Calculated properties

Calculations on LiGaSnSe4 (I-4, No. 82) with r2SCAN+rVV10 yield an in-plane (ab) electron effective mass of 0.29 m₀ and an electron mass parallel to the c-axis of 0.40 m₀.